| Crystal | Space group | System | Theory | Remark | Average outward displacement of the defect's nearest neighbors [Å] | Largest displacement magnitude among host-lattice atoms [Å] |
|---|---|---|---|---|---|---|
| monoclinic Zn5PtY2 | P21/m | neutral antisite Pt on the Zn sublattice (9-fold site), 32-atom host supercell | r2SCAN meta-GGA | - | 0.007 | 0.171 |
| trigonal Mn3Nb6O11 | P-3m1 | neutral Nb-site vacancy, 40-atom host supercell | r2SCAN meta-GGA | not the ground state | 0.065 | 0.325 |
| cubic InAgFr2Cl6 | Fm-3m | neutral Fr-site vacancy, 40-atom host supercell | r2SCAN meta-GGA | - | 0.054 | 0.054 |
| orthorhombic ZnSrBaAs2 | Cmc21 | neutral As-site vacancy (8-fold site), 30-atom host supercell | r2SCAN meta-GGA | - | -0.006 | 0.167 |
| trigonal In2Ag7Au3 | P3m1 | neutral In-site vacancy (next to 6 Ag and 6 In), 48-atom host supercell | r2SCAN meta-GGA | - | -0.038 | 0.084 |
| rhombohedral ZnCdMg2Te4 | R3m | neutral antisite Te on the Cd sublattice, 32-atom host supercell | HSE06 hybrid DFT | - | 0.138 | 0.333 |
| Sr4PdZn3 | Pmm2 | neutral Sr vacancy (next to 4 Pd, 6 Sr and 3 Zn), 32-atom cell | r2SCAN meta-GGA | - | -0.070 | 0.345 |
| tetragonal ScAsSe | I4/mmm | neutral Sc-site vacancy, 30-atom host supercell | r2SCAN meta-GGA | - | 0.018 | 0.115 |
| monoclinic VTi3Hf2N6 | Pm | neutral antisite vanadium on the Ti sublattice (site 1 of 3), 24-atom host supercell | r2SCAN meta-GGA | - | 0.008 | 0.044 |
| rhombohedral Al3GaAs4 | R3m | neutral As-site vacancy (site 2 of 4), -2% biaxial strain in the (0001) plane (cubic {111}), 32-atom supercell | DFT (PBEsol) | - | -0.248 | 0.419 |
| hexagonal VCsI3 | P63/mmc | neutral I-site vacancy, 30-atom host supercell | HSE06 hybrid DFT | not the ground state | 0.007 | 0.188 |
| Cu4GaP10 | R3m | neutral P vacancy (site 4 of 4), 30-atom cell | r2SCAN meta-GGA | - | -0.532 | 1.754 |